Compound, Space group, System, Method, Remark, Result
Cd2HgSTe2, C2, -, DFT-r2SCAN, without LO-TO splitting, highest Γ-point phonon frequency 247 cm⁻¹
Ru5Ge, P2/m, -, DFT-PBEsol, doubtful: it relaxed to a cell whose proportions differ from the given one's by over 8%, formation enthalpy 0.1 eV atom⁻¹
Ba2V3O9, P21, +2.25% uniaxial strain along [001], DFT-r2SCAN, without LO-TO splitting, highest Γ-point phonon frequency 942 cm⁻¹
ordered PbSnSeTe0.5S0.5, Cm, "under uniaxial strain of +1.6% in the [010] direction, other dimensions fixed", DFT-PBEsol, doubtful: this method may have relaxed the cell to another structure than the given one; without LO-TO splitting, highest Γ-point phonon frequency 161 cm⁻¹